[PBEsol] adsorbate-free Si(001)-(2x1), band of the antisymmetric Si-H stretch of SiH2 bonded to Si (mixed with the Si-H stretch of SiH2 bonded to Ge and Si; one mode per cell) at the reacting site after the step Si2H6(g) → Si2H5* + H* (at the two atoms of one dimer (bare Si and bare Ge)), 2.4 nm² cell (remark: the product may have lower forms): mean bond distance of the stretching bonds = 1.502 Å
[r2SCAN+rVV10] free-standing (110) slab of tetragonal (P42/nmc) Hf₀.₅Zr₀.₅O₂ with 6 cation layers, indexed on a 3.6 × 3.6 × 5.2 Å cell, Hf and Zr in alternate planes, with 2 × (O added as a peroxide) on each face per 26 Å² cell (remark: not checked against measurements; it may have no barrier to the lower form; only metastable): surface formation energy (mean of both faces, relative to the crystal and free O2 at 0 K) = 2.28 J/m2, ΔE vs. bulk m-phase (P21/c) and free O₂ at 0 K = 716.8 meV per cation, surface peroxide formation energy E_f per extra O atom (bare slab reference, O₂ reservoir, negative if favorable) = 0.071 eV, energy relative to the most stable structure found for this film = 72 meV per cation, magnitude of the vacuum-level step across the film = 0.01 eV, ionisation energy minus that of the adsorbate-free film (taken from the bulk valence band edge, mean of both sides) = 1.42 eV
[one-shot HSE06 on r2SCAN+rVV10 orbitals and geometries] unsupported 6-cation-layer (001) slab cleaved from ferroelectric o-HfO₂ (Pca21), polar axis c, 1×2 cell, with 2 × (OH⁻ added on the positive face and H⁺ added on the negative face), doped with 2 Dy for Hf and 1 O vacancy per 52 Å² cell, dopants in the outermost cation layer at the polarization's positive face (remark: the same calculation in r2SCAN+rVV10 missed its lab check; includes a lasting rearrangement of the host; the doped film is only metastable with the dopants in the middle): segregation energy from the film's middle (negative if favorable) = -0.097 eV per Dy
[BEEF-vdW on rescaled rev-vdW-DF2 geometries] O in place of one Co atom 3.0 Å below the Co/Si-terminated CoSi(100) surface, O relaxes off the site (remark: the same calculation in rev-vdW-DF2 missed its lab check on pure metals; run without spin, though it may be magnetic): segregation energy E_seg with respect to the same type of site at a depth of 4.3 Å (negative if this site is favoured) = -0.38 eV
[binary-encounter-Bethe (BEB) theory on Hartree-Fock orbitals with an ωB97M-V threshold] gaseous FeF, name: iron monofluoride (remark: not checked against measurements; Hartree-Fock's electronic state may differ from DFT's; a ground state's spin is unsure): total electron-impact ionization cross section at 70 eV = 4.28 Å², total electron-impact ionization cross section at 100 eV = 4.36 Å², total electron-impact ionization cross section at 200 eV = 3.89 Å², total electron-impact ionization cross section at 500 eV = 2.61 Å², total electron-impact ionization cross section at 1000 eV = 1.69 Å²
[PBE0-D3(BJ)//ωB97X-D3(BJ)] the gas-phase dissociative ionization e⁻ + Ta(NEt)F3 → TaF3⁺ + NEt + 2 e⁻ (remark: not checked against measurements): reaction threshold energy from thermochemistry at 0 K = 13.89 eV
[LDA on r2SCAN+rVV10 geometries] 180° domain wall of (100) orientation in HfO₂ in its polar orthorhombic Pca2_1 structure, with the tetragonal pattern reversed and the polar layers in register, at +2% biaxial strain across the polar axis (remark: not checked against measurements): σ_DW = 316.9 mJ/m², barrier for the whole wall to move one step with oxygen crossing the cation plane = 22.0 mJ/m²
[r2SCAN ΔSCF] melt-quenched amorphous InGaZnO₄ (quench rate 3 K/ps), In atom (neighbours O at 2.09, 2.11, 2.11, 2.16 and 2.39 Å; nearest metal Zn at 3.13 Å; 3.92 Å from the defect) at interstitial H (charge +1; as a hydroxyl; nearest metals Zn at 2.3 Å, Ga at 2.4 Å, Zn at 2.4 Å, In at 2.6 Å and Zn at 2.7 Å) (remark: not checked against measurements; a learned potential made the glass; without the cell's charged background, about 0.2 eV higher per unit of positive charge): XPS chemical shift ΔE_b of the In 3d level relative to its mean in the defect-free film = 0.35 eV
[PBE0-D3(BJ)/SMD//B3LYP-D4] H₃PO₄-mediated Si–N bond cleavage in the Si(NH₂)₂F-NH₂ cluster model of SiN_x in water, 3 further explicit waters, etchant at 1 mol/L, associative path (remark: this method missed its lab check; ωB97M-V's Si-N barriers are far below those from measured etch rates): ΔG‡(25 °C, largest rise from reactants or any earlier minimum) = 45.8 kJ mol⁻¹, log10 of the reaction rate per bond in 1/s from the Eyring equation at 25 °C with 1 M etchant = 4.8
[transition-state theory on ωB97M-V//r2SCAN+rVV10] hydroxylated α-Al₂O₃(0001) surface (15.3 bridging OH nm⁻²), reaction O-H* + O-SiHCl2* → (O)2SiHCl* + HCl (later ligand exchange; following O-H* + SiHCl3 → O-SiHCl2* + HCl; the grafted Si is bonded to one O of the surface), 1.37 nm² cell (remark: r2SCAN+rVV10 missed its lab check on barriers; the products lie above the transition state): log₁₀ of the first-order rate constant for barrier crossing at 100 °C, in s⁻¹ = 6.2, log₁₀ of the first-order rate constant for barrier crossing at 200 °C, in s⁻¹ = 7.5, log₁₀ of the first-order rate constant for barrier crossing at 300 °C, in s⁻¹ = 8.3, log₁₀ of the first-order rate constant for barrier crossing at 400 °C, in s⁻¹ = 8.9
[LAK on r2SCAN geometries] indium zinc oxide (amorphous, 1 In per 1 Zn), In atom (neighbours O at 2.06, 2.09, 2.09, 2.15 and 2.20 Å; nearest metal Zn at 3.01 Å; 4.21 Å from the defect) at interstitial H (charge 0; as H on metal; nearest metals Zn at 1.7 Å, In at 2.2 Å, Zn at 2.3 Å, In at 2.6 Å and Zn at 2.9 Å) (remark: a learned potential made the glass; the structure isn't a minimum in HSE06; the isotropic part lacks core polarization; this form is never the stable one in HSE06): ¹¹⁵In isotropic hyperfine coupling constant = -43.9 MHz, ¹¹⁵In A-tensor principal value (smallest by absolute value) = -39.2 MHz, ¹¹⁵In hyperfine coupling tensor principal component (intermediate in magnitude) = -45.1 MHz, strongest principal hyperfine coupling to the indium-115 nucleus = -47.4 MHz
[r2SCAN ΔSCF on r2SCAN+rVV10 geometries] bare NiAl(110), O atom (bonded to H and C, and to Al of the surface) of intact adsorbed HCOOH, coverage 1.08 per nm² (remark: its lab check passed, but had no case like this): O 1s core-electron binding energy (CEBE) from E_F on a scale anchored to one measured line = 532.73 eV
[PBEsol] a single In adatom on monolayer MoS2 (remark: the same calculation in r2SCAN+rVV10 missed its lab check on barriers): activation energy for adatom hopping along the easiest direction = 0.083 eV
[RPBE on rescaled r2SCAN geometries] rhodium metal (#225), isolated 2.29 nm thick (110) slab, 17 atomic layers, 300 K, current along [1-10] (remark: not checked against measurements; functionals differ widely on its moments): width-normalized ballistic conductance at ΔE_F = -0.2 eV = 47.2 G₀/nm, width-normalized ballistic conductance at ΔE_F = -0.1 eV = 48.7 G₀/nm, width-normalized ballistic conductance at ΔE_F = +0.1 eV = 52.8 G₀/nm, width-normalized ballistic conductance at ΔE_F = +0.2 eV = 54.0 G₀/nm
[r2SCAN+SOC] Zr5Pb3Si (P63/mcm), r2SCAN structure: areal ballistic conductance for transport normal to the (0001) plane = 0.381 ×10¹⁵ S/m², areal ballistic conductance for transport normal to the (101̄0) plane = 0.242 ×10¹⁵ S/m², areal ballistic conductance for transport normal to the (112̄0) plane = 0.246 ×10¹⁵ S/m², areal ballistic conductance for transport normal to the (101̄1) plane = 0.353 ×10¹⁵ S/m²
[r2SCAN+rVV10] ferroelectric Pca2_1 Hf₀.₅Zr₀.₅O₂(001) film sandwiched between Ti-terminated TiN(111) electrodes under short-circuit conditions, 8 cation planes thick, ordered alloy, rock-salt TiN strained to fit the film, abrupt single-domain model, polarization counted from cubic fluorite, polarized from bottom to top, with one O moved from the film's outermost layer into the electrode at the bottom interface, one per 79 Å², neutral cell (remark: not checked against measurements; an electrode reconstructed; the vacancy moved or changed its form; the defect is spread over several sites; the film became distorted at an interface): defect-induced Bader electron gain of the bottom electrode's own atoms = 0.07, defect-induced Bader electron gain of the top electrode's own atoms = 0.07, Bader charge of the moved O = -1.46 e, depth of the moved O past the electrode's first metal plane = 1.11 Å
[r2SCAN] non-crystalline In–Ga–Zn oxide with [In]:[Ga]:[Zn] = 3:1:2, O atom (bonded to 1 In and 2 Ga at 1.82 to 2.17 Å), defect-free, quenched sample 5 (remark: such values missed their lab check; a learned potential made the glass): electric quadrupole coupling constant C_Q of the O-17 nucleus = 5.20 MHz, EFG asymmetry parameter η = 0.15
[ωB97M-V//ωB97X-D3(BJ)] the gas-phase dissociation MoCpCl(CO)2 → MoCp(CO)2 + Cl (remark: not checked against measurements; a ground state's spin is unsure): BDE(0 K) = 3.96 eV
[HSE06] tetragonal PTO, Znᵢ: d_NN(Zn–O) at q = +2 = 1.97 Å, d_NN(Zn–O) at q = +1 = 1.97 Å
[RPBE on r2SCAN geometries] Au (Fm-3m), midpoint of the slip by 1/6[11-2] on (111), in a short supercell (remark: not checked against measurements): generalized stacking fault energy = 62.4 mJ/m²
[PBEsol on HSE06 geometries] model 2 of the polar SiO₂/4H-SiC interfaces, C dangling bond (backed by three Si) (charge -1; 0.8 Å into the 4H-SiC from the interface at the C face (000-1) of 4H-SiC; nearest its centre are C at 0.0 Å, Si at 1.8 Å and Si at 1.8 Å) in a stack (remark: atoms' shifts narrowly missed their lab check; one small model of the interface): O 1s ΔBE due to the defect (initial state, single atom, r = 3.5 Å from the defect centre) = -0.59 eV
[rev-vdW-DF2] MoH on β-Mo₂N(001) with both Mo and N atoms in the terminating layer (remark: this method missed its lab check): E_f relative to Mo(s) and H₂(g) = 1.39 eV
[r2SCAN on r2SCAN+rVV10 geometries] adsorbate-free W(110), Br atom (in Br4Hf; bonded to Hf, and to 3 W of the surface; one of 2 alike) of reacted HfBr4 (split into Br2Hf (on W) and 2 × Br (on W)), coverage 0.88 per nm² (remark: other products may be lower): Br Bader charge (ground state) = -0.57 e, Br Bader charge (core-hole state, incl. hole charge) = -0.10 e, ΔN_Bader of the adsorbate (core-hole state minus ground state, overestimates charge transfer) = 0.63
[r2SCAN+SOC] intermetallic Al₂Ti (#65), with the a axis shorter than b (remark: not checked against measurements): areal ballistic conductance for transport normal to the (001) plane = 0.327 ×10¹⁵ S/m², areal ballistic conductance for transport normal to the (100) plane = 0.473 ×10¹⁵ S/m², areal ballistic conductance for transport normal to the (010) plane = 0.401 ×10¹⁵ S/m², areal ballistic conductance for transport normal to the (110) plane = 0.459 ×10¹⁵ S/m², areal ballistic conductance for transport normal to the (101) plane = 0.422 ×10¹⁵ S/m², areal ballistic conductance for transport normal to the (011) plane = 0.335 ×10¹⁵ S/m²
[TASK on r2SCAN geometries] ZnO (P63mc) with La on 2.78% of the Zn sites (1.2×10²¹ cm⁻³), periodic array of neutral dopants, at the undoped r2SCAN lattice, no spin-orbit coupling (remark: the same calculation in HSE06 missed its lab check): cc component of the optical mass tensor for undoped host bands rigidly filled to the same electron density = 0.447 m_e, in-plane (⊥ c) electron optical mass for the rigid-band host at equal carrier concentration = 0.467 m_e
[r2SCAN+rVV10] a-SiO₂ with OH:Si = 1:6 (Si₃₆O₇₅H₆ cell), reaction Si-OH + HF → Si-F + H2O of one molecule with one Si-OH bond, at one 1.62 Å bond picked for a low transition state, with the attacked Si bonded to 4 O, and the leaving O to 1 H and 1 Si at an angle of 118° to the bond, at the transition state (remark: the glass is a bond-switching model; the highest of 2 saddles): net Bader charge of the silicon atom under attack = 3.25 e, leaving O Bader charge = -1.46 e, net Bader charge on the reacting molecule's F = -0.82 e, Bader effective charge of the H atom that undergoes transfer = 0.71 e
[transition-state theory on r2SCAN+rVV10] otherwise clean Si₀.₅Ge₀.₅(001)-2×1 with its in-plane lattice constant fixed to that of Si (strain −2.0%), reaction SiH2CH3* → SiH(CH3)* + H* (decomposition of an adsorbed fragment; the group's H moves to a surface Si atom that is three or more bonds from its site, and its Si atom bonds to a surface Ge atom that is two bonds from its site) at the two atoms of one dimer (Si-SiH2CH3 and Si-H), 2.36 nm² cell (remark: this method missed its lab check on barriers; a spin crossing wasn't calculated; a state with two lone dangling bonds may have a lower, spin-polarized form; a structure isn't fully relaxed; one random arrangement of the alloy): log₁₀ of the first-order rate constant for crossing the barrier from the start of the path, in s⁻¹, at 400 °C = 6.1, log₁₀ of the first-order rate constant for crossing the barrier from the start of the path, in s⁻¹, at 600 °C = 7.7, log₁₀ of the first-order rate constant for crossing the barrier from the start of the path, in s⁻¹, at 800 °C = 8.7, log₁₀ of the first-order rate constant for crossing the barrier from the start of the path, in s⁻¹, at 1000 °C = 9.4
[rev-vdW-DF2] the reaction Si2H6* + Cl* → SiH3SiH2* + HCl* on Si-terminated TiSi(210) (axes b < c < a) (remark: not checked against measurements; an adsorbate has partly split): ΔE_rxn (species adsorbed separately) = 0.94 eV
[ωB97M-V//ωB97X-D3(BJ)] gas-phase electron-impact dissociative ionization SeO₂Cl₂ + e⁻ → O⁺ + SeOCl₂ + 2e⁻ (remark: not checked against measurements): reaction threshold energy from thermochemistry at 0 K = 15.92 eV
[PBEsol] silica (#152), α-quartz structure, in uniaxial strain normal to (0001), lateral lattice held: true stress at 42.8% tensile strain = 53.8 GPa, true stress at 43.5% tensile strain = 52.2 GPa, true stress at 44.2% tensile strain = 50.6 GPa, true stress at 45% tensile strain = 49.1 GPa, true stress at 45.8% tensile strain = 47.8 GPa, true stress at 46.5% tensile strain = 46.3 GPa
[r2SCAN] intermetallic BaNi₂Al₉ (#191): unit-cell parameter a = 7.911 Å, cell parameter along the c axis = 3.953 Å; vs experiment: a = 7.93, c = 3.96 Å (single crystal, X-ray diffraction)
[PBEsol] aluminum nitride (#186), wurtzite structure, in tension along [2-1-13], other stresses relaxed: true stress at 15% tensile strain = 34.9 GPa, true stress at 17.5% tensile strain = 38.4 GPa, true stress at 20% tensile strain = 41.0 GPa, true stress at 22.5% tensile strain = 41.8 GPa, true stress at 23.1% tensile strain = 41.7 GPa, true stress at 23.8% tensile strain = 39.9 GPa